First-principles data

pristine α-Al2O3(1-102), etch step *AlCl2 + HCl(g) → *AlCl2-Cl + H (on 1 Cl) (HCl splitting its H-Cl bond; once the site has reacted with 2 HCl), 1.22 nm² cell by r2SCAN+rVV10 → Al-Cl distance at the transition state (a bond that the reaction forms) 2.81 Å, chlorine–hydrogen separation in the transition state for the bond that breaks 1.43 Å
amorphous phase of In-Ga-Zn-O with 1:2:1 cation stoichiometry, metal with a share of the trapped electrons at interstitial H (charge -1; with two electrons trapped on metals) by HSE06 on r2SCAN geometries (remark: such values missed their lab check; a learned potential made the glass; some sites may ionize in a larger cell; most sites include a lasting rearrangement of the glass; most sites are probably less stable than at charge +1) → mean absolute ⁷¹Ga quadrupolar coupling constant C_Q over 17 sites where that atom is Ga 21.6 MHz, magnitude of the weakest ⁷¹Ga NMR quadrupolar coupling C_Q among 17 such Ga sites 8.4 MHz, maximum absolute ⁷¹Ga quadrupolar coupling constant C_Q among 17 sites where that atom is Ga 29.1 MHz, 1σ width of the distribution of ⁷¹Ga quadrupolar coupling magnitudes C_Q over 17 sites where that atom is gallium 6.6 MHz
CdTe [F-43m, #216], in uniaxial strain normal to (111), lateral lattice held by DFT-r2SCAN → separation of the cadmium–tellurium neighbours most extended by the load at 13.5% applied tensile strain 3.186 Å, separation of the cadmium–tellurium neighbours most extended by the load at 15% applied tensile strain 3.270 Å, separation of the cadmium–tellurium neighbours most extended by the load at 18% applied tensile strain 3.477 Å
surface reaction NiCl2* + Si* ⟶ NiCl* + SiCl* over Si-terminated NiSi2(111) with 15.6 nm⁻² of preadsorbed Si, 1.15 nm² cell by r2SCAN+rVV10//rev-vdW-DF2 (remark: the same calculation in rev-vdW-DF2 missed its lab check on clean surfaces' barriers; an adsorbed state may be short-lived; it may split as it lands; the surface itself rearranges; a lower path, on which other bonds change too, may exist; the path may rise further; only an estimate, as no saddle converged) → activation barrier with respect to the separately adsorbed reactants 0.44 eV
cubic Y2O3 [Ia-3, #206], Hf–Zr defect pair (Hf_Y–Zr_Y), charge +1, spin 1/2, on the Y site with 6 O at a mean 2.28 Å and the Y site with 6 O at a mean 2.28 Å, about C1 symmetry, nucleus: Hf with 6 O at 2.09 to 2.13 Å, part of the defect, 4.04 Å from the atom with the most spin by PBEsol on HSE06 geometries (remark: hardly checked against measurements for such a metal; the isotropic part lacks core polarization) → A_iso(¹⁷⁷Hf) 27.9 MHz, ¹⁷⁷Hf anisotropic hyperfine parameter b (A∥ = a + 2b) 0.23 MHz
amorphous In-Zn-O with In:Zn = 1:5, Zn atom (neighbours O at 1.95, 2.01, 2.04 and 2.05 Å; nearest metal Zn at 2.78 Å; 2.26 Å from the defect) at an O vacancy with one H 2.7 Å away (charge 0; as H on metal; the missing O was bonded to 1 In and 2 Zn; the metals nearest to the vacant site are In at 1.7 Å, Zn at 2.2 Å, Zn at 2.5 Å, Zn at 2.6 Å and Zn at 3.1 Å) by HSE06 on r2SCAN geometries (remark: not checked against measurements; a learned potential made the glass; the isotropic part lacks core polarization; this form is never the stable one in HSE06) → isotropic ⁶⁷Zn hyperfine coupling constant -3.5 MHz, principal ⁶⁷Zn HFCC (smallest in magnitude) -3.3 MHz, ⁶⁷Zn HFC tensor principal value of intermediate magnitude -3.5 MHz, largest-magnitude principal value of the ⁶⁷Zn hyperfine tensor -3.8 MHz
surface-bound CO on the (100) facet of iridium, 1.19 nm² cell by rev-vdW-DF2 (remark: a forced packing, past saturation) → work function at a coverage of 15.1 per nm² 7.10 eV, mean Bader charge per adsorbate at 15.1 per nm² -0.15 e, work function at a coverage of 16.8 per nm² 7.17 eV, mean Bader charge per adsorbate at 16.8 per nm² -0.15 e
adsorbate-free Al(111) surface, ordered monolayer of the phosphonic acid C12H27O3P (R-PO(OH)2 → RPO3* + H2, R = dodecyl), 4.84 molecules per nm², 1 per cell by rev-vdW-DF2 (remark: this kind of calculation missed its lab check; such tilts were far too large; the molecules pull a cation off the surface, and may etch it) → chain tilt with respect to the substrate normal 35 °